- Rh (space group Fm-3m), cleavage through a sheet of Fe on Rh sites in the (111) plane, 4.0 Fe per nm² or 1 per 4 primitive cells of the plane, neutral cell, cut between atomic planes 2.19 Å apart: r²SCAN (remark: r2SCAN probably overstates the clean faces' magnetism) unrelaxed W_sep at large separation 4.606 J/m²
- NiGa (space group Pm-3m), brittle cleavage parallel to the (111) crystallographic plane, complementary Ga- and Ni-terminated surfaces, initial interplanar distance 0.83 Å at the cleavage plane: r²SCAN rigid-body separation energy E_sep at a crack opening of 1.05 Å 1.840 J/m², rigid-body separation energy E_sep at a crack opening of 1.4 Å 2.402 J/m², rigid-body separation energy E_sep at a crack opening of 1.9 Å 2.960 J/m², rigid-body separation energy E_sep at a crack opening of 2.6 Å 3.357 J/m², rigid-body separation energy E_sep at a crack opening of 3.6 Å 3.578 J/m², unrelaxed W_sep at large separation 3.667 J/m²
- MoSi2 (space group P6222), brittle cleavage parallel to the (10-11) crystallographic plane, C40 structure, cut through one atomic plane with its atoms split between the two sides, Si-terminated on both sides: r²SCAN (remark: r2SCAN probably overstates the clean faces' magnetism; treated as a metal, though r2SCAN gives it a small gap; this cut was chosen for its relaxed work, and a flat one may break fewer bonds) rigid-body separation energy E_sep at a crack opening of 0.15 Å 0.160 J/m², rigid-body separation energy E_sep at a crack opening of 0.3 Å 0.547 J/m², rigid-body separation energy E_sep at a crack opening of 0.45 Å 1.050 J/m², rigid-body separation energy E_sep at a crack opening of 0.55 Å 1.410 J/m², rigid-body separation energy E_sep at a crack opening of 0.6 Å 1.590 J/m², rigid-body separation energy E_sep at a crack opening of 0.8 Å 2.283 J/m²
- ZnSe (space group F-43m), brittle cleavage parallel to the (111) crystallographic plane, complementary Zn- and Se-terminated surfaces, initial interplanar distance 2.45 Å at the cleavage plane: r²SCAN rigid-body separation energy E_sep at a crack opening of 0.15 Å 0.063 J/m², rigid-body separation energy E_sep at a crack opening of 0.3 Å 0.211 J/m², rigid-body separation energy E_sep at a crack opening of 0.45 Å 0.400 J/m², rigid-body separation energy E_sep at a crack opening of 0.6 Å 0.604 J/m², rigid-body separation energy E_sep at a crack opening of 0.8 Å 0.877 J/m², rigid-body separation energy E_sep at a crack opening of 1.05 Å 1.196 J/m²
- Cu (space group Fm-3m), (100) cleavage through a layer of interstitial N, 1 N per 4 primitive in-plane unit cells (planar density 3.92 × 10¹⁴ cm⁻²), electrically neutral cell, fracture plane between layers initially 1.79 Å apart: r²SCAN unrelaxed W_sep at large separation 2.582 J/m²
- Rh2Si (space group Pnma), brittle cleavage parallel to the (001) crystallographic plane, Co2Si prototype, lattice parameters b < a < c, cut across a 0.80 Å interplanar gap, each side ending in Rh: r²SCAN (remark: r2SCAN probably overstates the clean faces' magnetism) rigid-body separation energy E_sep at a crack opening of 0.15 Å 0.146 J/m², rigid-body separation energy E_sep at a crack opening of 0.3 Å 0.480 J/m², rigid-body separation energy E_sep at a crack opening of 0.45 Å 0.893 J/m², rigid-body separation energy E_sep at a crack opening of 0.52 Å 1.095 J/m², rigid-body separation energy E_sep at a crack opening of 0.6 Å 1.327 J/m², rigid-body separation energy E_sep at a crack opening of 0.8 Å 1.885 J/m²
- ZnS (space group P63mc), brittle cleavage parallel to the (0001) crystallographic plane, wurtzite, asymmetric cut between planes 2.34 Å apart, Zn outermost on one half, S on the other: r²SCAN rigid-body separation energy E_sep at a crack opening of 0.15 Å 0.081 J/m², rigid-body separation energy E_sep at a crack opening of 0.3 Å 0.266 J/m², rigid-body separation energy E_sep at a crack opening of 0.45 Å 0.500 J/m², rigid-body separation energy E_sep at a crack opening of 0.6 Å 0.754 J/m², rigid-body separation energy E_sep at a crack opening of 0.64 Å 0.822 J/m², rigid-body separation energy E_sep at a crack opening of 0.8 Å 1.092 J/m²
- TaP (space group I41md), brittle cleavage parallel to the (100) crystallographic plane, NbAs-type structure, a cut that shares one atomic plane's atoms between the two sides, with P outermost on one side and Ta and P on the other: r²SCAN (remark: r2SCAN probably overstates the clean faces' magnetism) rigid-body separation energy E_sep at a crack opening of 0.15 Å 0.165 J/m², rigid-body separation energy E_sep at a crack opening of 0.3 Å 0.576 J/m², rigid-body separation energy E_sep at a crack opening of 0.45 Å 1.133 J/m², rigid-body separation energy E_sep at a crack opening of 0.6 Å 1.757 J/m², rigid-body separation energy E_sep at a crack opening of 0.8 Å 2.608 J/m², rigid-body separation energy E_sep at a crack opening of 1.05 Å 3.569 J/m²